Simulation summary

monoclinic AtBrMg [C2/m, No. 12], ultrathin sheet, 1-layer by LDA -> ΔH<sub>f</sub> -1.35 eV per atom